DFT results

formula, space group, system, functional, remark, result, measured
Ti2CN (11-20) surface, R-3m, 6.0 Å thick film, r2SCAN, -, work function 3.61 eV, -
ZnMg2Si3N6, Cm, -, PBE+D3(BJ), -, density 3.664 g/cm³; mean distance to the nearest neighbour 1.779 Å; lattice constant a 5.297 Å; lattice constant b 9.172 Å; lattice constant c 5.555 Å; β of the conventional cell 108.6 °, -
Ga2RbCsS4, C2, -, PBE, -, mean electron effective mass 0.33 electron masses, -
2H-WTe2, P63/mmc, "sheet, 1 layer", SCAN, doubtful: it includes the strain energy of another functional's geometry, formation energy 0.01 eV per atom, -
MgZnO2, P3m1, -, PBEsol, -, elastic constant C44 43.11 GPa; Poisson's ratio (Hill average) 0.352; longitudinal speed of sound in a polycrystal 6.635 km/s; transverse speed of sound in a polycrystal 3.167 km/s; elastic Debye temperature 465.4 K, -
HfSnTeS3, Pm, -, LDA, -, formation energy -0.96 eV per atom, -
arsenic(III) selenide, C2/m, "2D form, 2-layer-thick film", r2SCAN+D3(BJ), -, electron affinity 4.40 eV, -
tungsten mononitride, P3m1, -, LDA, -, density of states within about 0.4 eV of the Fermi level 0.654 states/eV per atom, -
InAuPdPt, Pmm2, -, PET-MAD-S 1.6 (machine-learned potential), -, lowest optical phonon at the zone centre (negative if imaginary) 74.83 cm⁻¹, -
SrSnP, P4/nmm, "Sb substituting for Sn, 25% Sb", optB88-vdW, doubtful, density of states within about 0.4 eV of the Fermi level 0.286 states/eV per atom, -
ordered Ge1.5Si1.5C, P3m1, "neutral point defect V_Ge (next to 1 C), supercell of 32 atoms", PBEsol, -, largest shift of a host atom 0.491 Å, -
silicon dioxide (110) surface, C222_1, 4.3 Å thick film, HSE06@PBE, -, ionization potential 9.74 eV, SiO2 (amorphous): ionisation energy 9.4 eV
LaB5P, P4mm, -, revPBE, doubtful: it includes the strain energy of another functional's geometry, formation energy -0.14 eV per atom, -
MnHf2As2, Cm, -, r2SCAN, -, density of states within about 0.4 eV of the Fermi level 0.513 states/eV per atom; spin polarisation near the Fermi level -25.85 %; largest spin moment on one atom 3.780 μB, -
calcium acetylide (001) surface, I4/mmm, 6.3 Å thick film, PBEsol, -, ionization potential 5.77 eV, -
SnSrSe2 (11-20) surface, R-3m, 4.4 Å thick film, PBE, -, electron affinity 2.40 eV, -